| crystal | symmetry | system | functional | average DOS within approximately ±0.4 eV of the Fermi level [states/eV per atom] |
|---|---|---|---|---|
| Sn4S3Se4Te | Pm | S_Sn (q = 0) (next to 4 S and 2 Se), 24-atom supercell | rVV10 | 0.222 |